First-principles data

Q: What does DFT-HSE06 give for WNi3Cu2 (P4/mmm, #123) (using the WNi3Zn2 cell parameters)?
A: The near-Fermi-level density of states (DOS, window half-width ≈ 0.2 eV) is 0.486 states/eV per atom.

Task: estimate the DFT-r2SCAN result for GaAl3PAs3 (Amm2, #38) (under biaxial strain of -1.5% in the (001) plane).
Answer: distance from As to its farthest first-shell neighbor 2.452 Å and strain perpendicular to the (001) plane 1.387 %

Q: What does SevenNet-l3i5 (machine-learned potential) give for Co2AlGe2 (P-3m1, #164)?
A: The average volume per atom is 13.8 Å³ per atom.

Task: estimate the MACE-MPA-0+D3(BJ) (machine-learned potential) result for Te4O4SeS3 (Cm, #8).
Answer: average volume per atom 20.2 Å³ per atom